Simulation summary

At the r2SCAN level, the neutral N self-interstitial in alpha-silicon nitride (28-atom cell) shows a net spin moment of the cell of 1 μB and a largest spin moment on one atom of 0.393 μB.
At the PBEsol level, the neutral S self-interstitial in lautite (CuAsS) (24-atom cell) shows a density of states within about 0.4 eV of the Fermi level of 0.101 states/eV per atom.
According to PBEsol, Ge-site In (site 1 of 2) in Ge2SiN4 (space group Cc, monoclinic) (1 in 8) has a net spin moment of the cell of 0.999 μB and a largest spin moment on one atom of 0.116 μB.
At the r2SCAN level, rocksalt tantalum carbide (space group Fm-3m, cubic) shows a bulk modulus of 340 GPa. Experiment gives it a bulk modulus of 330 GPa.
According to PBE, the (100) surface of Pd5Cu2 (space group C2/m) (10.9 Å film) has a mean distance to the nearest neighbour of 2.628 Å, a distance between the film's outermost nuclei of 9.802 Å and a shortest distance between two atoms of 2.608 Å.
According to PBE, a (0001)-oriented surface of hexagonal tantalum disilicide (6.6 Å film) has a surface energy of 2.33 J/m².
According to PBEsol, a (110)-oriented surface of MoGeSi (space group I4mm, tetragonal) (9.2 Å film) has a work function of 4.32 eV.
At the PBEsol level, Ga2AlPAs2 (space group I-4m2) shows a formation energy of -0.37 eV per atom.
At the r2SCAN level, P substituting for Ge in Si3C2Ge (space group P21) (1 in 4) shows a lattice constant a of 3.265 Å, a lattice constant b of 5.501 Å, a lattice constant c of 8.881 Å, a mean distance from the doped site to its 4 nearest neighbours of 2.270 Å and a change in volume per atom of -1.527 %.
According to PBE, a (100)-oriented surface of TaVO5 (space group Pmn21, orthorhombic) (7.5 Å film) has a mean distance to the nearest neighbour of 1.754 Å, a distance between the film's outermost nuclei of 6.343 Å and a shortest distance between two atoms of 1.606 Å.
At the LDA level, a (11-20)-oriented surface of SnSi3C4 (space group P3m1, trigonal) (6.4 Å film) shows a calculated smallest direct gap of 0.857 eV.
According to PBEsol, a neutral missing Ge atom (5-fold site) in a sheet of Ge2SSe (36-atom cell) has a height between the outermost atoms of 2.655 Å, a mean outward shift of the defect site's first shell of neighbours of 0.045 Å and a largest shift of a host atom of 0.157 Å.